## bilayer of α-In2Se3-type In2S3, upper layer fourfold side up and lower layer fourfold side down, sliding from AbBcA BaCcB to AbBcA CbAaC stacking, at +4% biaxial strain, sites lettered from the bottom, anions in capitals
r2SCAN+rVV10 results
remark: not checked against measurements; a change to the β form may be easier than sliding
sliding energy barrier: 30.05 meV per unit cell
activation energy per unit area for layer sliding: 2.145 meV/Å²